Calculated properties

crystal, symmetry, system, functional, remark, result, measured
Hg3BeS2Se2, "Cmm2, orthorhombic", -, HSE06, -, onset of the high-absorption region (α ≥ 10/μm) 2.496 eV; reflectance at 589 nm 24.80 %; refractive index at 589 nm 2.958; 589 nm extinction coefficient 0.263; refractive index at 193 nm 2.164; 193 nm extinction coefficient 1.415, -
8H-carborundum, -, +1.8% [11-20]/[1-100] shear strain, GW (G0W0 from HSE06), -, onset of the high-absorption region (α ≥ 10/μm) 5.750 eV; reflectance at 589 nm 18.79 %; refractive index at 589 nm 2.530; 589 nm extinction coefficient 0.000; refractive index at 193 nm 3.668; 193 nm extinction coefficient 0.478, "unstrained SiC (4H, P63mc): refractive index 2.64 (at 600 nm)"
2H delafossite silver aluminium oxide, -, "under biaxial strain of +2.4% in the (11-20) plane, other dimensions fixed", PBEsol, -, onset of the high-absorption region (α ≥ 10/μm) 2.877 eV; reflectance at 589 nm 22.02 %; refractive index at 589 nm 2.768; 589 nm extinction coefficient 0.000; refractive index at 193 nm 0.974; 193 nm extinction coefficient 0.663, -
CdZnTe2, P-4m2, +2% uniaxial strain along [110], r2SCAN, -, onset of the high-absorption region (α ≥ 10/μm) 2.573 eV; reflectance at 589 nm 27.48 %; refractive index at 589 nm 3.187; 589 nm extinction coefficient 0.215; refractive index at 193 nm 1.569; 193 nm extinction coefficient 2.397, -
Lu2TaNbO8, "P2, monoclinic", at the lattice parameters of Gd2TaNbO8, PBEsol, -, onset of the high-absorption region (α ≥ 10/μm) 4.137 eV; reflectance at 589 nm 17.00 %; refractive index at 589 nm 2.403; 589 nm extinction coefficient 0.000; refractive index at 193 nm 2.386; 193 nm extinction coefficient 0.957, -
lead(II) metasilicate, "Pmmn, orthorhombic", at the lattice parameters of PbCO3, r²SCANh, -, onset of the high-absorption region (α ≥ 10/μm) 4.954 eV; reflectance at 589 nm 13.59 %; refractive index at 589 nm 2.168; 589 nm extinction coefficient 0.000; refractive index at 193 nm 2.647; 193 nm extinction coefficient 0.870, "unstrained PbSiO3 (monoclinic): refractive index 1.961 (at 589 nm, single value)"
ScGeNO2, Imma, on the lattice of ScTiNO2, PBEsol0, -, onset of the high-absorption region (α ≥ 10/μm) 4.279 eV; reflectance at 589 nm 17.17 %; refractive index at 589 nm 2.415; 589 nm extinction coefficient 0.000; refractive index at 193 nm 2.604; 193 nm extinction coefficient 1.258, -
ScSnIO6, "P312, trigonal", -, mBJ, -, onset of the high-absorption region (α ≥ 10/μm) 2.325 eV; reflectance at 589 nm 22.56 %; refractive index at 589 nm 2.790; 589 nm extinction coefficient 0.218; refractive index at 193 nm 2.470; 193 nm extinction coefficient 1.120, -
Mg2ZrTiO6, "R3, rhombohedral", +3% isotropic strain within the (11-20) plane, PBEsol, -, onset of the high-absorption region (α ≥ 10/μm) 3.719 eV; reflectance at 589 nm 16.35 %; refractive index at 589 nm 2.358; 589 nm extinction coefficient 0.000; refractive index at 193 nm 2.190; 193 nm extinction coefficient 1.267, -
AgH2OCl, Pmma, +2% biaxial strain in the (001) plane, r2SCAN, -, onset of the high-absorption region (α ≥ 10/μm) 4.333 eV; reflectance at 589 nm 9.173 %; refractive index at 589 nm 1.869; 589 nm extinction coefficient 0.002; refractive index at 193 nm 1.962; 193 nm extinction coefficient 0.565, -
chalcopyrite magnesium germanium diphosphide, -, "under biaxial strain of +3% in the (001) plane, other dimensions fixed", HSE12, -, onset of the high-absorption region (α ≥ 10/μm) 2.899 eV; reflectance at 589 nm 27.33 %; refractive index at 589 nm 3.191; 589 nm extinction coefficient 0.000; refractive index at 193 nm 1.977; 193 nm extinction coefficient 2.533, -
In4GaB2P7, "Imm2, orthorhombic", +3% isotropic strain within the (010) plane, mTASK, -, onset of the high-absorption region (α ≥ 10/μm) 2.780 eV; reflectance at 589 nm 28.58 %; refractive index at 589 nm 3.292; 589 nm extinction coefficient 0.123; refractive index at 193 nm 2.133; 193 nm extinction coefficient 2.563, -
GeSnO3, "Pm-3m, cubic", -, PBEsol, -, onset of the high-absorption region (α ≥ 10/μm) 2.954 eV; reflectance at 589 nm 26.26 %; 589 nm extinction coefficient 0.000; refractive index at 193 nm 0.841; 193 nm extinction coefficient 1.344, -
Cd5HgO6, "C2/m, monoclinic", +1.6% isotropic strain within the (001) plane, TASK, doubtful: so small a gap may close between the k-points, onset of the high-absorption region (α ≥ 10/μm) 2.414 eV; reflectance at 589 nm 18.64 %; refractive index at 589 nm 2.460; 589 nm extinction coefficient 0.350; refractive index at 193 nm 1.901; 193 nm extinction coefficient 0.920, -
C4Te6, "P2_1/c, monoclinic", -, HSE06+D3(BJ), -, onset of the high-absorption region (α ≥ 10/μm) 1.335 eV; reflectance at 589 nm 39.64 %; refractive index at 589 nm 3.502; 589 nm extinction coefficient 1.714; refractive index at 193 nm 1.909; 193 nm extinction coefficient 1.690, -
Ca2Si3O8, "C2/m, monoclinic", "under biaxial strain of +1% in the (001) plane, other dimensions fixed", PBEsol, -, onset of the high-absorption region (α ≥ 10/μm) 6.090 eV; reflectance at 589 nm 9.164 %; refractive index at 589 nm 1.868; 589 nm extinction coefficient 0.000; refractive index at 193 nm 2.225; 193 nm extinction coefficient 0.190, -
LaAlTa2O8, P2, -, PBEsol, -, onset of the high-absorption region (α ≥ 10/μm) 4.188 eV; reflectance at 589 nm 16.37 %; refractive index at 589 nm 2.359; 589 nm extinction coefficient 0.000; refractive index at 193 nm 2.084, -
thortveitite-type scandium digermanate, "C2/m, monoclinic", at 3 gigapascals, HSE06, -, onset of the high-absorption region (α ≥ 10/μm) 7.016 eV; reflectance at 589 nm 7.884 %; refractive index at 589 nm 1.781; 589 nm extinction coefficient 0.000; refractive index at 193 nm 2.157; 193 nm extinction coefficient 0.001, Sc2Ge2O7 (C2/m) at ambient pressure: refractive index 1.847
BeZn3Se2Te2, "Pmm2, orthorhombic", -, HSE06, -, onset of the high-absorption region (α ≥ 10/μm) 3.371 eV; reflectance at 589 nm 21.95 %; refractive index at 589 nm 2.763; 589 nm extinction coefficient 0.000; refractive index at 193 nm 2.215; 193 nm extinction coefficient 2.778, -
HfZrPtS3Se3, "Cm, monoclinic", -, TASK, -, onset of the high-absorption region (α ≥ 10/μm) 1.798 eV; reflectance at 589 nm 34.61 %; refractive index at 589 nm 3.627; refractive index at 193 nm 2.099; 193 nm extinction coefficient 1.785, -
Ca2CdPBi, "Cmc2_1, orthorhombic", -, PBEsol, -, onset of the high-absorption region (α ≥ 10/μm) 1.639 eV; reflectance at 589 nm 46.51 %; refractive index at 589 nm 4.880; 589 nm extinction coefficient 1.384; refractive index at 193 nm 0.950; 193 nm extinction coefficient 1.843, -
Al2Ga2P3As, "P3m1, trigonal", -, CAM-B3LYP, -, onset of the high-absorption region (α ≥ 10/μm) 5.966 eV; reflectance at 589 nm 18.16 %; refractive index at 589 nm 2.485; 589 nm extinction coefficient 0.000; refractive index at 193 nm 4.019; 193 nm extinction coefficient 0.564, -
CaZrN2, "P4/nmm, tetragonal", -, MGGAC, -, onset of the high-absorption region (α ≥ 10/μm) 3.555 eV; reflectance at 589 nm 20.62 %; refractive index at 589 nm 2.663; 589 nm extinction coefficient 0.010; refractive index at 193 nm 2.199; 193 nm extinction coefficient 1.337, -
Li4SnSiS6, "P1, triclinic", "uniaxial strain ∥ [100]: +4.5%, transverse dimensions constant", r2SCAN, -, onset of the high-absorption region (α ≥ 10/μm) 3.026 eV; reflectance at 589 nm 15.83 %; refractive index at 589 nm 2.322; 589 nm extinction coefficient 0.000; refractive index at 193 nm 2.389; 193 nm extinction coefficient 1.209, -
MgB2GeO6, "R-3, rhombohedral", at 4 gigapascals, DD-PBE0, -, onset of the high-absorption region (α ≥ 10/μm) 9.207 eV; reflectance at 589 nm 6.189 %; refractive index at 589 nm 1.662; 589 nm extinction coefficient 0.000; refractive index at 193 nm 1.777; 193 nm extinction coefficient 0.000, -
KScC2O6, "R-3, rhombohedral", at the lattice parameters of KTlC2O6, r2SCAN, -, onset of the high-absorption region (α ≥ 10/μm) 5.152 eV; reflectance at 589 nm 6.550 %; refractive index at 589 nm 1.688; 589 nm extinction coefficient 0.000; refractive index at 193 nm 1.897; 193 nm extinction coefficient 0.912, -
SnGe3Se3Te, "Amm2, orthorhombic", +1% isotropic strain within the (100) plane, r2SCAN, -, onset of the high-absorption region (α ≥ 10/μm) 0.977 eV; reflectance at 589 nm 64.92 %; refractive index at 589 nm 4.834; 589 nm extinction coefficient 4.592; refractive index at 193 nm 1.153; 193 nm extinction coefficient 1.970, -
Ga2Al4As3Sb3, P3m1, -, HSE06, -, onset of the high-absorption region (α ≥ 10/μm) 2.490 eV; reflectance at 589 nm 32.36 %; refractive index at 589 nm 3.622; 589 nm extinction coefficient 0.241; refractive index at 193 nm 1.308; 193 nm extinction coefficient 2.717, -
ordered Cd0.75Hg0.25S, "Amm2, orthorhombic", +0.75% isotropic strain within the (010) plane, HSE06, -, onset of the high-absorption region (α ≥ 10/μm) 3.222 eV; reflectance at 589 nm 19.16 %; refractive index at 589 nm 2.531; 589 nm extinction coefficient 0.234; refractive index at 193 nm 2.325; 193 nm extinction coefficient 1.185, -
epsilon-molybdic anhydride, -, +3% [100]/[010] shear strain, r2SCAN, -, onset of the high-absorption region (α ≥ 10/μm) 3.371 eV; reflectance at 589 nm 20.53 %; refractive index at 589 nm 2.657; 589 nm extinction coefficient 0.000; refractive index at 193 nm 1.604; 193 nm extinction coefficient 1.304, unstrained MoO3 (Pnma): refractive index 2.3
Ca2TiO4, "I4/mmm, tetragonal", -, PBEsol, -, onset of the high-absorption region (α ≥ 10/μm) 3.209 eV; reflectance at 589 nm 18.25 %; refractive index at 589 nm 2.491; 589 nm extinction coefficient 0.000; refractive index at 193 nm 2.136; 193 nm extinction coefficient 1.243, -
wurtz-stannite CZSiS, -, uniaxially strained by +0.75% along [001], PBEsol, -, onset of the high-absorption region (α ≥ 10/μm) 2.815 eV; reflectance at 589 nm 27.43 %; refractive index at 589 nm 3.195; 589 nm extinction coefficient 0.113; refractive index at 193 nm 2.441; 193 nm extinction coefficient 1.894, -